{"formula": "amorphous Si3N4 with 4.3 F and 4.3 NH per nm²", "case": "etch step (*N)SiF3 + CH3F(g) → *N(CH3) + SiF4(g) (CH3F breaking the last Si-N back bond; once the site has reacted with 2 HF), at the Si that starts bonded to F at 1.57, F at 1.58, F at 1.58 and N at 1.67 Å, whose 1.67 Å bond breaks, 1.16 nm² cell", "xc": "r2SCAN+rVV10", "remark": "one patch of a glass that a learned potential made; one site of one small amorphous model; the surface is metastable, as it has a lower form", "Hirshfeld charge of the reacting Si atom (at the transition state) [e]": 0.53, "Hirshfeld charge of the reacting C atom (at the transition state) [e]": 0.10, "Hirshfeld charge of the reacting F atom (at the transition state) [e]": -0.18}